Calculated properties

[N12] InCu3O2 (indium copper oxide) in Cmce, #64, (110) facet, 6.9 Å film (remark: doubtful: it includes the strain energy of another functional's geometry): specific surface energy = 0.41 J m⁻²
[PBEsol] V2Ti2O7 in C2/m, (010) surface, 4.3 Å film: specific surface energy = 1.15 J m⁻²
[r2SCAN] Mg4Sc3Ag in P4/mmm, (110) surface, 12.3 Å film: specific surface energy = 1.08 J m⁻²
[r²SCAN+SOC] WIr2In in P4/mmm, (110) surface, 8.1 Å film: specific surface energy = 2.29 J m⁻²
[HSE06] Cs3K2AuAs2 in R-3m, (11-20) surface, 14.9 Å film (remark: doubtful: it includes the strain energy of another functional's geometry): specific surface energy = 0.29 J m⁻²
[MACE-MPA-0 (machine-learned potential)] Cs4RuO4 (cesium ruthenium oxide) in I4/m, #87, (100) facet, 8.5 Å film (remark: not the ground state): specific surface energy = 0.22 J m⁻²
[HSE06] SnGe8C in R3m, #160, (11-20) facet, 5.9 Å film (remark: doubtful: it includes the strain energy of another functional's geometry): specific surface energy = 0.63 J m⁻²
[r2SCAN] intermetallic Hf5Zn3 in P4/mmm, #123, (110) facet, 6.8 Å film: specific surface energy = 2.01 J m⁻²
[r2SCAN] BaPd4Ge4 (barium palladium germanide) in I4/m, #87, (100) facet, 8.6 Å film: specific surface energy = 0.69 J m⁻²
[r2SCAN] Hf6PtTe2 (hafnium platinum telluride) in P-62m, #189, (10-10) facet, 19.8 Å film: specific surface energy = 1.31 J m⁻²
[sX-LDA] intermetallic AuAgSn2 in P21/m, #11, (010) facet, 6.5 Å film (remark: doubtful: it includes the strain energy of another functional's geometry): specific surface energy = 0.67 J m⁻²
[HSE06] La2NiCuGe2 (lanthanum nickel copper germanide) in P-6m2, #187, (11-20) facet, 6.2 Å film (remark: doubtful: it includes the strain energy of another functional's geometry): specific surface energy = 1.31 J m⁻²